DFT (PBEsol) predicts that the band of the Ge-H stretch of GeH bonded to three Ge (one mode per cell) at the reacting site after the step O-H* + Hf(NMe2)4 → O-Hf(NMe2)3* + HNMe2 on Ge(100)-(2×1) with coadsorbed OH and H (one pair per dimer, all OH along one edge of the dimer row) (1.3 nm² supercell) (remark: not checked against measurements; another conformer than in r2SCAN+rVV10; the product may have lower forms) has an infrared intensity I$_⊥$ (per cell, field perpendicular to the surface plane) of 10 km/mol.
DFT (PBEsol) predicts that the band of the C-C stretch of CH3 bonded to C (mixed with the rock of CH3 bonded to C; skeletal bend at S bonded to C and two Hf; the higher in wavenumber of 2 such; one mode per cell) at the reacting site after the step OH* + EtSH → SEt* + H2O on (-111) facet of monoclinic HfO$_2$ hydroxylated to 2.3 terminal and 2.3 bridging OH sites per nm² (1.3 nm² supercell) (remark: not checked against measurements; the product may have lower forms) has an infrared intensity I$_⊥$ (per cell, field perpendicular to the surface plane) of 0.3 km/mol.
DFT (PBEsol) predicts that the band of the bend of OH bonded to two Al (the 3rd highest in wavenumber of 3 such; 4 modes per cell) at the reacting site after the step O-H* + O-MoF5* → (O)2MoF4* + HF (earlier: MoF6 binds at O-H and loses F as HF) on hydroxylated α-Al2O3(0001), with 15.3 bridging OH per nm² (1.4 nm² cell) (remark: not checked against measurements; the product may have lower forms; rough, from few k-points) has an I$_{IR}$ per cell (in-plane, x + y) of 860 km/mol.
r2SCAN+rVV10 predicts that the band of the symmetric W-F stretch of F bonded to W (one mode per cell) at the reacting site after the step WF5* → WF4* + F* (earlier: WF6 dissociates at its bond to F) on pristine Ru(0001) (1.0 nm² supercell) (remark: not checked against measurements; the product may have lower forms) has an infrared intensity I$_⊥$ (per cell, field perpendicular to the surface plane) of 60 km/mol.